DFT results

Task: estimate the r2SCAN with HSE06 band edges result for Ni on Ba's site in tetragonal BaTiO3 (P4mm) (with the pure elements as reservoirs) (remark: the perfect host is probably unstable at 0 K; not checked against measurements).
Answer: defect formation energy at mid-gap 6.09 eV and thermodynamically stable charge state at EF = E_VBM + Eg/2 0.00 e